formula	system	theory	remark	ground-state Bader charge of Al [e]	atoms-in-molecules (AIM) charge on Al with the core vacancy present and its charge counted [e]	extra electrons in the adsorbate's Bader volumes with the core hole relative to the ground state (overestimate of charge transfer)
a-Al2O3 with OH coverage of 7.2 nm⁻²	Al atom (bonded to 2 C and Cl, and to O of the surface) of intact adsorbed AlMe2Cl, adsorption density 0.90 nm⁻²	r2SCAN on r2SCAN+rVV10 geometries	one small patch, and a learned potential made the glass; the surface is metastable, as it has a lower form; a bond of the surface opens	2.35	2.49	0.16